DFT results

The (11-20) facet of TiAl (P-6m2) (film thickness 10.1 Å) was studied in EAM (force field), where its surface energy equals 1.26 J/m2.
The (11-20) facet of ferroelectric LiNbO$_{3}$ (film thickness 10.3 Å) was studied in PBEsol, where its surface energy equals 1.11 J/m2.
Within PBEsol, the (11-20) facet of MgZnTe$_{2}$ (R3m) (film thickness 8.8 Å) is found to have a surface energy of 0.32 J/m2.
The (110) facet of Heusler FeCo$_{2}$Ge (film thickness 4.0 Å) was studied in PBEsol, where its surface energy equals 1.98 J/m2.
The (11-20) facet of MgGeN$_{2}$ (P3m1) (film thickness 4.8 Å) was studied in RPBE (remark: doubtful: it includes the strain energy of another functional's geometry), where its surface energy equals 1.14 J/m2.
The (010) facet of Pt$_{2}$GeSi (Pmc2$_{1}$) (film thickness 18.2 Å) was studied in PBE, where its surface energy equals 1.58 J/m2.
Within PBEsol, the (110) facet of MoRuSi (F-43m) (film thickness 6.1 Å) is found to have a surface energy of 2.70 J/m2.
The (100) facet of Au$_{3}$CuSn$_{4}$ (C2/m) (film thickness 5.5 Å) was studied in PW91, where its surface energy equals 0.90 J/m2.